First-principles data

With r2SCAN+rVV10, we obtain for the reaction SiH2Cl2(g) → SiH2Cl* + Cl* (dissociative adsorption; SiH2Cl goes to the Ga atom and Cl to the N atom) at two top atoms that face each other across a trough (bare Ga and bare N) on unpassivated clean GaN(10-10) surface (1.32 nm² cell) (remark: this method missed its lab check on barriers; a lower path may exist) an activation barrier (from the adsorbed state) of 2.76 eV, a transition-state energy (relative to the separated reactants) of 2.01 eV, a reverse barrier of 0.95 eV and an overall barrier (largest rise from any state to a later one) of 2.76 eV.
With RPBE//r2SCAN+rVV10, we obtain for the reaction O-GaEt2* + H → O-GaEt(CH2CH2)* + H2 (hydrogen abstraction by a radical; following O-H* + GaEt3 → O-GaEt2* + C2H6; the grafted Ga is bonded to one O and one OH of the surface) on (101) face of α-cristobalite (SiO2) bearing 4.9 single silanols (≡Si–OH) per square nanometre (1.63 nm² cell) (remark: not checked against measurements) an activation barrier (from the adsorbed state) of 0.07 eV, a transition-state energy (relative to the separated reactants) of 0.16 eV, a reverse barrier (from the adsorbed products) of 0.52 eV and an overall barrier (largest rise from any state to a later one, desorption included) of 0.16 eV.
Calculations on the etch step Cl2(g) → Cl (on 1 Al) + Cl (on 1 O), with the surface's Al-O formed (Cl2 breaking its Cl-Cl bond) on amorphous Al2O3 with no adsorbates or capping groups (1.11 nm² cell) with HSE06-D3(BJ)//r2SCAN+rVV10 (remark: not checked against measurements; one patch of a glass that a learned potential made) yield an activation barrier (from the adsorbed state) of 0.62 eV, a transition-state energy (relative to the separated reactants) of 0.08 eV and a reverse barrier of 0.34 eV.
With rev-vdW-DF2 on r2SCAN+rVV10 geometries, we obtain for the reaction Hf-O + H2 → Hf-H + H-O of one molecule with one Hf-O bond in non-crystalline La2Hf2O7 (at one 2.15 Å bond picked for a low transition state and for a low product, with the attacked Hf bonded to 6 O, and the leaving O to 2 Hf and 2 La at angles of 90°, 123° and 126° to the bond) (remark: barely checked against measurements; a learned potential made the glass; other bonds change too; probably about 0.2 eV too low, to judge by coupled cluster on molecules; the search is unsure in glasses with a metal) an activation barrier (from the molecule's lowest state beside the bond) of 0.10 eV.
Calculations on the reaction C2H5* + H* → C2H6(g) (recombinative desorption) at two bonded surface atoms (In-C2H5 and As-H) on otherwise bare InAs(110) (1.57 nm² cell) with ωB97M-V//r2SCAN+rVV10 (remark: r2SCAN+rVV10 missed its lab check on barriers) yield an activation barrier of 1.71 eV and a reverse barrier (from the adsorbed products) of 2.41 eV.
With RPBE//r2SCAN+rVV10, we obtain for the ligand transfer F* + SiFCl3 → Cl* + SiF2Cl2, which hands Cl to a top Zr atom (originally bonded to 6 F) on β-ZrF4 (100) surface (1.54 nm² cell) (remark: r2SCAN+rVV10 missed its lab check on barriers) an activation barrier (from the adsorbed state) of 1.29 eV, a transition-state energy (relative to the separated reactants) of 1.71 eV, a reverse barrier (from the adsorbed products) of 1.05 eV and an overall barrier (largest rise from any state to a later one, desorption included) of 1.71 eV.
With RPBE//r2SCAN+rVV10, we obtain for the reaction CH3* + H* → CH4(g) (recombinative desorption) at facing atoms of two dimer rows (Ge-CH3 and Sn-H) on otherwise H-terminated Ge(001)-(2×1) (2.56 nm² cell) (remark: r2SCAN+rVV10 missed its lab check on barriers) an activation barrier of 1.93 eV and a reverse barrier (from the adsorbed products) of 1.30 eV.
With rev-vdW-DF2//r2SCAN+rVV10, we obtain for the reaction Si2Cl6(g) → Si2Cl5* + Cl* (dissociative adsorption) at the two atoms of one dimer (bare Ge and bare Ge) on otherwise H-covered Ge(001)-2×1 (2.56 nm² cell) (remark: r2SCAN+rVV10 missed its lab check on barriers; a barrierless path may exist) an activation barrier (from the adsorbed state) of 0.43 eV, a transition-state energy (relative to the separated reactants) of -0.05 eV, a reverse barrier of 1.54 eV and an overall barrier (largest rise from any state to a later one) of 0.43 eV.